Crystal; Space group; Case; Method; Remark; Result
trigonal Co4NiCu(11-20) slab; P3m1, No. 156; 4.9-Å-thick slab; GGA-PBEsol; -; "D(E) averaged from about 0.2 eV below to about 0.2 eV above E_F 1.230 states/eV per atom; degree of spin polarisation around E_F -72.36 %; largest local magnetic moment (spin contribution) 1.908 Bohr magnetons"
Ba2EuReO6; Fm-3m; (110) surface, 11.9 Å film; GGA-PBEsol; not the ground state; work function 2.82 eV
trigonal TiNb2Ru3(10-10) slab; P-3m1, No. 164; 15.2-Å-thick slab; vdW-DF3-opt2; doubtful: it includes the strain energy of another functional's geometry; surface formation energy 2.51 J/m²
LaNiGe; P4/nmm; (100) surface, 4.2 Å film; PBEsol+DMFT; -; "largest long-lived d-shell local moment in the paramagnetic state 0.080 Bohr magnetons; largest instantaneous d-shell magnetic moment 1.006 Bohr magnetons; effective mass enhancement 1.118"